Simulation summary

## HfTaTe4 in P2/m, sheet, 2 layers
rev-vdW-DF2 results
average DOS within approximately ±0.2 eV of the Fermi level: 0.522 states/eV per atom

## RuNiAl2 in P4/mmm, (110) surface, 10.5 Å film
DFT-PBEsol results
surface energy γ: 2.21 J m-2

## Cd1 Ga2 Ge1 N4 in No. 82, In$_{\mathrm{Cd}}$ center, (001)-oriented, in-plane biaxial strain of +1.5%, 1 of 4 sites doped
DFT-r2SCAN results
remark: doubtful: it includes the strain energy of another functional's geometry
substitution energy E$_{sub}$: 0.38 eV

## Ag1 Al2 Ni1 in No. 10
DFT-PBE results
calculated band gap: 0.00 eV

## C1 Ge2 Si1 in No. 156, Mg$_{\mathrm{Si}}$ center, 1/9 substitution
PET-OMat-S (machine-learned potential) results
substitution energy E$_{sub}$: 0.88 eV

## Al1 Ga2 In1 O6 in No. 146, neutral H$_{\mathrm{i}}$ center, 40-atom cell, chemical potentials of the pure elements
DFT-PBE results
defect formation enthalpy ΔH$_f$: 1.68 eV

## Bi1 In1 Sb2 Te6 in No. 8, ultrathin sheet, number of layers: 1
PET-OMat-S (machine-learned potential) results
remark: doubtful: it includes the strain energy of another functional's geometry
formation enthalpy: -0.18 eV per atom

## Al2 As4 Ga3 P1 in No. 8
DFT-PBE results
lattice constant a: 20.91 Å
b-axis length: 4.027 Å
cell parameter along the c axis: 5.691 Å
density: 4.275 g/cc
⟨d$_{NN}$⟩: 2.445 Å
interaxial angle β in the conventional cell: 105.8 degrees

## C1 Ga2 S1 in No. 160, neutral Vac$_{\mathrm{Ga}}$ center (3-fold site), 28-atom cell, chemical potentials of the pure elements
PBEsol+D3(BJ) results
remark: doubtful: it includes the strain energy of another functional's geometry
defect formation enthalpy ΔH$_f$: 5.18 eV

## SrIn2As2 in P63/mmc, Pb substituting for As, 1 in 12
DFT-r2SCAN results
remark: doubtful: the moment doesn't fit the electron count, so bands are partly filled on this k-mesh
net magnetic moment of the simulation cell (spin only): 0.557 μB
maximum spin magnetic moment on a single atom: 0.086 μB

## Ag1 Au1(11-20) surface in No. 166, 5.7 Å thick film
DFT-PBEsol results
work function: 4.58 eV

## Cd2 S2 Se1 Zn1(100) surface in No. 119, 8.1 Å thick film
PET-OMat-S (machine-learned potential) results
surface energy γ: 0.30 J m-2

## Bi1 Sb1 Sn1 Te4 in No. 160, ultrathin sheet, 2-layer
DFT-HSE06 results
calculated band gap: 0.69 eV

## 2H-MoTe2 in P63/mmc, neutral O interstitial, 24-atom cell, Te-rich
DFT-PBE results
remark: doubtful: it includes the strain energy of another functional's geometry
defect formation enthalpy ΔH$_f$: -0.50 eV

## ruthenium metal, thin film exposing the (10-10) face, approximately 9 Å thick, with Pd on the outermost Ru sites
PBE+D2 results
work function: 4.95 eV

## BaSrTi2O6 in R3m
rigid-ion Morse (force field) results
remark: doubtful
average volume per atom: 12.5 Å3/atom